First-principles data

Crystal & Method & Result \\
\hline
MnPt(110) (P4/mmm) deposited on LaNbO4(010) (C2/c) & r2SCAN+rVV10 & minimum atom–atom distance between film and substrate 2.01 Å; interface dipole (ID) 0.992 eV \\
Cu(100) (Fm-3m) deposited on ZnTiO3(10-14) (R-3), lattice match 2 & r2SCAN+rVV10 & minimum atom–atom distance between film and substrate 1.96 Å; interface dipole (ID) -0.506 eV \\
I4/m Nb5Se4(110) on I-42d SiO2(001) & r2SCAN+rVV10 & minimum atom–atom distance between film and substrate 1.99 Å; interface dipole (ID) -2.43 eV \\
ZrRh3(100) (Pm-3m) deposited on TaN(11-20) (P-62m) & r2SCAN+rVV10 & minimum atom–atom distance between film and substrate 2.03 Å \\